First-principles data

near-interfacial V_O defect with one N atom added, a-Al2O3 on a-InGaZnO4, 0.7 Å deep in a-InGaZnO4, measured from interface 2 / hybrid DFT (HSE06) (remark: one site in one model) / net spin polarization N↑ − N↓ in charge state +3 2 Bohr magnetons / shortest bond length of the N atom, to O, charge state +3 1.231 angstrom / intrinsic atomic orbital (IAO) partial charge of N in charge state +3 -0.10 e / largest atomic Hirshfeld spin population, on N, charge state +3 0.97 Bohr magnetons
Ga vacancy with added H near the interface of amorphous SiO2 on amorphous InGaZnO4 (model 2), 2.4 Å deep in a-InGaZnO4, measured from interface 1 / hybrid DFT (HSE06) (remark: one site in one model; its depth differs with its charge) / net spin polarization N↑ − N↓ in charge state -1 1 Bohr magnetons / shortest bond length of the H atom, to O, charge state -1 0.966 angstrom / intrinsic atomic orbital (IAO) partial charge of H in charge state -1 0.39 e / largest atomic Hirshfeld spin population, on O, charge state -1 0.64 Bohr magnetons
a-HfO2/a-InGaZn4O7 interface with a nearby oxygen vacancy, interface 1, depth 1.8 Å into a-HfO2, 3 hafnium neighbors / hybrid DFT (HSE06) (remark: one site in one model; the defect moves or rebonds away from this site) / net spin polarization N↑ − N↓ in charge state +2 0.00 Bohr magnetons / smallest Hf-Hf interatomic distance across the vacant site (charge state +2) 3.57 angstrom
divacancy formed by removing two adjacent Se atoms from the same plane of a free-standing GaSe monolayer / hybrid DFT (HSE06) (remark: such sites, shapes and spins missed their lab check) / total magnetic moment (spin only) in charge state +2 0.0 Bohr magnetons / total magnetic moment (spin only) in charge state +1 1 Bohr magnetons / total magnetic moment (spin only) in charge state 0 0.0 Bohr magnetons / total magnetic moment (spin only) in charge state -1 1 Bohr magnetons / total magnetic moment (spin only) in charge state -2 0.0 Bohr magnetons
free-standing graphene sheet with one Br atom on it and a V_6 pore (one missing hexagon) whose 6 edge atoms are replaced by O, at the maximum of the minimum-energy path through the sheet / r2SCAN+rVV10 / total magnetization 0.91 Bohr magnetons
interstitial H near the interface of amorphous Al2O3 on amorphous SiO2, 2.5 Å into the amorphous Al2O3 from interface 2, bonded to 1 O at charge +1, bonded to 2 Al at charge -1 / hybrid DFT (HSE06) (remark: one site in one model; its depth differs with its charge) / net spin polarization N↑ − N↓ in charge state +1 0.00 Bohr magnetons / shortest bond length of the H atom, to O, charge state +1 0.969 angstrom / intrinsic atomic orbital (IAO) partial charge of H in charge state +1 0.40 e
near-interface H interstitial at coherently strained Al0.5Ga0.5N on GaN(0001), 2.4 Å into the Al0.5Ga0.5N from interface 1, the Ga face, (0001), of GaN against Al0.5Ga0.5N, bonded to 1 N at charge +1, bonded to 2 Al + 1 Ga at charge -1 / hybrid DFT (HSE06) (remark: one site in one model; its depth differs with its charge) / net spin polarization N↑ − N↓ in charge state +1 0.00 Bohr magnetons / shortest bond length of the H atom, to N, charge state +1 1.007 angstrom / intrinsic atomic orbital (IAO) partial charge of H in charge state +1 0.24 e
interstitial-type O defect near the boundary of non-crystalline HfO2 on non-crystalline In3GaZn2O8, 1.0 Å into the amorphous HfO2 from interface 1, bonded to 1 In + 2 O at charge +2, bonded to 1 Hf + 1 In + 1 Zn at charge -2 / hybrid DFT (HSE06) (remark: one site in one model) / net spin polarization N↑ − N↓ in charge state 0 0.00 Bohr magnetons / d_min of the O atom (bond to O, q = 0) 1.448 angstrom / intrinsic atomic orbital (IAO) partial charge of O in charge state 0 -0.55 e
O vacancy plus added NH near the interface between amorphous HfO2 and the amorphous In2O3 beneath it, 1.0 Å deep in a-HfO2, measured from interface 1 / hybrid DFT (HSE06) (remark: one site in one model; the passivant doesn't stay bonded at the defect) / net spin polarization N↑ − N↓ in charge state +2 0.00 Bohr magnetons
H added to a threefold-coordinated Si atom (bonded to three C) near the interface of SiO2 with the polar surfaces of 4H-SiC (model 2), d = 0.8 Å into 4H-SiC, interface 1: SiO2/Si-face 4H-SiC(0001) / hybrid DFT (HSE06) (remark: one site in one model) / net spin polarization N↑ − N↓ in charge state 0 0.00 Bohr magnetons
interstitial-type O defect near the boundary of non-crystalline HfO2 on non-crystalline InGaZnO4, at a depth of 3.9 Å in amorphous HfO2 from interface 1, bonded to 3 Hf + 1 O for q = +2 and to 3 Hf for q = -2 / hybrid DFT (HSE06) (remark: one site in one model) / net spin polarization N↑ − N↓ in charge state +2 0.00 Bohr magnetons / d_min of the O atom (bond to O, q = +2) 1.401 angstrom / intrinsic atomic orbital (IAO) partial charge of O in charge state +2 -0.41 e
near-interfacial V_O defect with one N atom added, a-Al2O3 on a-InGaZn4O7, 6.4 Å deep in a-InGaZn4O7, measured from interface 1 / hybrid DFT (HSE06) (remark: one site in one model) / net spin polarization N↑ − N↓ in charge state +3 2 Bohr magnetons / shortest bond length of the N atom, to O, charge state +3 1.242 angstrom / intrinsic atomic orbital (IAO) partial charge of N in charge state +3 -0.13 e / largest atomic Hirshfeld spin population, on N, charge state +3 1.08 Bohr magnetons